formula  theory  remark  result
RuSb2(010) deposited on Bi2Te2Se(0001)  r2SCAN+rVV10 with HSE06 band edges  this method missed its lab check  valence band discontinuity ΔEv (positive if higher in RuSb2) 0.24 eV; conduction band discontinuity ΔEc (positive if higher in RuSb2) 0.52 eV
SnS(100) deposited on Sb2AsS2(20-1)  r2SCAN+rVV10 with HSE06 band edges  this method missed its lab check  valence band discontinuity ΔEv (positive if higher in SnS) -0.23 eV; conduction band discontinuity ΔEc (positive if higher in SnS) 0.30 eV
CdSnAs2(100) deposited on MgGeAs2(001)  r2SCAN+rVV10  not checked against measurements  valence band discontinuity ΔEv (positive if higher in CdSnAs2) 0.18 eV
FeSe2(101) deposited on Ge(110)  r2SCAN+rVV10 with HSE06 band edges  -  valence band discontinuity ΔEv (positive if higher in FeSe2) -0.75 eV; conduction band discontinuity ΔEc (positive if higher in FeSe2) 0.14 eV
P-4m2 Si3Ge(210) [diamond structure (310)] on Pnnm FeSe2(101)  r2SCAN+rVV10 with HSE06 band edges  -  valence band discontinuity ΔEv (positive if higher in Si3Ge) 0.19 eV; conduction band discontinuity ΔEc (positive if higher in Si3Ge) -0.54 eV
Ba2BiSbO6(01-12) deposited on BaZrN2(001)  r2SCAN+rVV10 with HSE06 band edges  -  valence band discontinuity ΔEv (positive if higher in Ba2BiSbO6) 0.03 eV; conduction band discontinuity ΔEc (positive if higher in Ba2BiSbO6) 0.64 eV
F-43m CdTe(111)B on P-421m BaTe3(100)  r2SCAN+rVV10 with HSE06 band edges  -  valence band discontinuity ΔEv (positive if higher in CdTe) 0.03 eV; conduction band discontinuity ΔEc (positive if higher in CdTe) -0.05 eV
FeSe2(010) deposited on InSb(100)  r2SCAN+rVV10 with HSE06 band edges  -  valence band discontinuity ΔEv (positive if higher in FeSe2) -0.64 eV; conduction band discontinuity ΔEc (positive if higher in FeSe2) 0.85 eV
ZnSnP2(101) deposited on CuInS2(101), lattice match 2  r2SCAN+rVV10 with HSE06 band edges  this method missed its lab check  valence band discontinuity ΔEv (positive if higher in ZnSnP2) 0.48 eV
ZnCN2(110) deposited on ZnSb(010)  r2SCAN+rVV10 with HSE06 band edges  -  valence band discontinuity ΔEv (positive if higher in ZnCN2) -2.53 eV; conduction band discontinuity ΔEc (positive if higher in ZnCN2) 1.82 eV
Bi2Te3(0001) deposited on orthorhombic BaTiO3(010)  r2SCAN+rVV10 with HSE06 band edges  -  valence band discontinuity ΔEv (positive if higher in Bi2Te3) 1.73 eV; conduction band discontinuity ΔEc (positive if higher in Bi2Te3) -1.71 eV
Bi2Te3(0001) deposited on trigonal La2O3(0001)  r2SCAN+rVV10 with HSE06 band edges  -  valence band discontinuity ΔEv (positive if higher in Bi2Te3) 1.05 eV; conduction band discontinuity ΔEc (positive if higher in Bi2Te3) -4.14 eV